Computed values

Crystal & System & Method & Remark & Result \\
\hline
wurtzite AlN with 8.33% Mg and 8.33% Zr on the cation sublattice & (0001) film, biaxial strain ε = +1%, one Al$_{40}$Mg$_4$Zr$_4$N$_{48}$ quasirandom cell, no domain walls & DFT-LDA & not checked against measurements & e$_{33}$ 2.38 C/m2; e$_{31}$ -0.69 C/m2; e$_{15}$ -0.29 C/m2; effective e$_{31}$ of a clamped film -1.79 C/m2 \\
wurtzite GaN with 16.7% Zn and 16.7% Ti on the cation sublattice & (0001) film, biaxial strain ε = +2%, one Ga$_{32}$Zn$_8$Ti$_8$N$_{48}$ quasirandom cell, no domain walls & r²SCAN+rVV10 & not checked against measurements & e$_{33}$ 1.41 C/m2; e$_{31}$ -0.21 C/m2; e$_{15}$ -0.13 C/m2; effective e$_{31}$ of a clamped film -0.74 C/m2 \\
wurtzite AlN with 8.33% Ca and 8.33% Si on the cation sublattice & (0001) film, biaxial strain ε = 0%, one Al$_{40}$Ca$_4$Si$_4$N$_{48}$ quasirandom cell, no domain walls & r2SCAN meta-GGA & not checked against measurements & e$_{33}$ 1.46 C/m2; e$_{31}$ -0.51 C/m2; e$_{15}$ -0.35 C/m2; effective e$_{31}$ of a clamped film -0.99 C/m2 \\
orthorhombic Pca2_1 ZrO$_2$ with Al and Y on 3.12% and 3.12% of the cation sites and compensating V_O on 1.56% of the O sites & zero stress, single Zr$_{30}$AlYO$_{63}$ SQS, single domain, axis 1 ∥ long axis, axis 3 ∥ P (fluorite reference) & DFT-LDA & not checked against measurements & e$_{33}$ -1.79 C/m2; e$_{31}$ -1.15 C/m2; e$_{32}$ -1.66 C/m2; e$_{15}$ -0.11 C/m2; e$_{24}$ 0.87 C/m2 \\
w-GaN:Y with Y at 8.33% of cation sites & zero stress, one Ga$_{44}$Y$_4$N$_{48}$ special quasirandom structure (SQS), single-domain & HSE06 hybrid DFT & not checked against measurements & e$_{33}$ 1.11 C/m2; e$_{31}$ -0.49 C/m2; e$_{15}$ -0.30 C/m2; effective e$_{31}$ of a clamped film -0.85 C/m2 \\
polar Pca2₁ Hf$_{0.5}$Zr$_{0.5}$O$_2$ with cation-site Nb and anion-site N fractions of 12.5% and 6.25% respectively & zero stress, single Hf$_{14}$Zr$_{14}$Nb$_4$O$_{60}$N$_4$ SQS, single domain, axis 1 ∥ long axis, axis 3 ∥ P (fluorite reference) & HSE06 hybrid DFT & not checked against measurements & e$_{33}$ -1.31 C/m2; e$_{31}$ -2.53 C/m2; e$_{32}$ -1.86 C/m2; e$_{15}$ -0.46 C/m2; e$_{24}$ 0.70 C/m2 \\
polar orthorhombic (Pca21) Hf0.5Zr0.5O2 with Ca on 3.12% of the cation sites and compensating vacancies on 1.56% of the O sites & stress-free, one quasi-random Zr16Hf15CaO63 cell, single domain, axis 1 the long one and 3 along the polarization as counted from fluorite & r2SCAN meta-GGA & not checked against measurements & e$_{33}$ -1.21 C/m2; e$_{31}$ -1.55 C/m2; e$_{32}$ -1.60 C/m2; e$_{15}$ -0.25 C/m2; e$_{24}$ 0.64 C/m2 \\
polar orthorhombic (Pca21) ZrO$_2$ with Sb on 12.5% of the cation sites and compensating vacancies on 3.12% of the O sites & zero stress, single Zr$_{28}$Sb$_4$O$_{62}$ SQS, single domain, axis 1 ∥ long axis, axis 3 ∥ P (fluorite reference) & r²SCAN+rVV10 & not checked against measurements; functionals disagree widely & e$_{33}$ -2.39 C/m2 \\
polar orthorhombic (Pca21) HfO$_2$ with Mg on 3.12% of the cation sites and compensating vacancies on 1.56% of the O sites & film orientation (111), biaxial strain +3%, alloy model: one Hf$_{31}$MgO$_{63}$ SQS, domain state: single, tensor axes: 1 = long axis, 3 = P direction from the fluorite reference & r2SCAN meta-GGA & not checked against measurements; functionals disagree widely & e$_{33}$ -2.18 C/m2 \\
polar orthorhombic ZrO$_2$ with Ce substituting for 6.25% of the cations & film orientation (001), biaxial strain +1%, alloy model: one Zr$_{30}$Ce$_2$O$_{64}$ SQS, domain state: single, tensor axes: 1 = long axis, 3 = P direction from the fluorite reference & DFT-LDA & not checked against measurements & e$_{33}$ -2.16 C/m2; e$_{31}$ -1.56 C/m2; e$_{32}$ -1.78 C/m2; e$_{15}$ -0.24 C/m2; e$_{24}$ 0.71 C/m2 \\
Sc-substituted wurtzite GaN (25% of all cation sites) with neighboring c-plane cation layers filled one by one & Ga$_{36}$Sc$_{12}$N$_{48}$ periodic cell, no epitaxial constraint, relaxed lattice, free of domain walls & DFT-LDA & not checked against measurements & e$_{33}$ 0.85 C/m2; e$_{31}$ -0.37 C/m2; e$_{15}$ -0.42 C/m2; effective e$_{31}$ of a clamped film -0.66 C/m2 \\
w-Ga$_{0.75}$Sc$_{0.25}$N:Lu with Lu at 16.7% of cation sites & zero stress, one Ga$_{28}$Sc$_{12}$Lu$_8$N$_{48}$ special quasirandom structure (SQS), single-domain & HSE06 hybrid DFT & not checked against measurements & e$_{33}$ 2.18 C/m2; e$_{31}$ -0.57 C/m2; e$_{15}$ -0.22 C/m2; effective e$_{31}$ of a clamped film -1.97 C/m2 \\